Formula  Case  Theory  Remark  Result
α-cristobalite SiO2(101) with 4.9 Q3 silanols (single Si-OH) per nm²  reaction O-Co(C5H5)* + H2O + H2O → O-Co(OH)* + CpH + H2O (co-reactant's ligand exchange; following O-H* + CoCp2 → O-Co(C5H5)* + CpH; the grafted Co is bonded to one O and one OH of the surface), 1.63 nm² cell  r2SCAN+rVV10  the reference surface isn't in its lowest form; the reference surface relaxed to a lower form  d(H–O) at the TS (bond formed) 0.99 angstrom; d(H–C) at the TS (bond formed) 1.40 angstrom; d(Co–O) at the TS (bond formed) 1.88 angstrom; R(O-H) in the transition-state geometry, shorter of the two bonds broken 1.36 angstrom; R(O-H) in the transition-state geometry, longer of the two bonds broken 1.76 angstrom; TS bond length r(Co–C), shortest of 5 bonds broken in the reaction 2.05 angstrom
amorphous HfO2 with 6.7 OH/nm²  reaction BuSH → SBu* + H* (by S-H scission; BuSH = butanethiol), 1.19 nm² cell  r2SCAN+rVV10  one patch of a glass that a learned potential made  dTS(H–O) of the bond formed in the reaction 1.22 angstrom; dTS(S–Hf) of the bond formed in the reaction 2.72 angstrom; S–H separation at the saddle point for the bond that breaks 1.64 angstrom; lower bound on the magnitude of the imaginary vibrational frequency at the transition state 408 cm-1
amorphous Al2O3 with 7.2 OH/nm²  reaction EtSH → SEt* + H* (by S-H scission; EtSH = ethanethiol), 1.11 nm² cell  r2SCAN+rVV10  one patch of a glass that a learned potential made; the slab has a lower form  dTS(H–O) of the bond formed in the reaction 1.20 angstrom; dTS(S–Al) of the bond formed in the reaction 2.40 angstrom; S–H separation at the saddle point for the bond that breaks 1.66 angstrom; lower bound on the magnitude of the imaginary vibrational frequency at the transition state 600 cm-1
β-Si3N4(0001) with 6.0 OH and 6.0 NH per nm², carrying the product of O-H* + MoO2(acac)2 → O-MoO2(acac)* + Hacac  reaction MoO2(acac)* + H2 → MoHO(OH)(acac)*, 1.50 nm² cell  r2SCAN+rVV10  the slab has a lower form  dTS(H–O) of the bond formed in the reaction 1.22 angstrom; dTS(Mo–H) of the bond formed in the reaction 1.89 angstrom; interatomic H–H distance at the TS for a bond that breaks 1.10 angstrom; lower bound on the magnitude of the imaginary vibrational frequency at the transition state 1463 cm-1